Formula & Symmetry & System & Theory & Remark & W_sep(with Cr) − W_sep(pure) per Cr atom for rigid cleavage [eV] & Rigid-block cohesive strength estimated at the separation of maximum traction in r2SCAN [GPa] & Peak traction change Δσ_max/σ_max,0 relative to the pure crystal (estimated at the r²SCAN peak opening) [%] \\
\hline
Al & Fm-3m, #225 & decohesion at a (111) layer of chromium atoms substituting for aluminum, chromium sheet concentration 3.63/nm², equivalent to 1 in every 4 primitive planar cells, neutral supercell, split at an interlayer distance of 2.30 Å & r2SCAN+rVV10 on r2SCAN geometries & not checked against measurements & 0.21 & 15.1 & 7.7 \\